Simulation summary

Compound; Symmetry; Functional; Remark; Reciprocal of the direction-averaged inverse hole effective mass [m0]
rubidium calcium chloride (RbCaCl3); P4/mbm; BEEF-vdW; doubtful; 1.946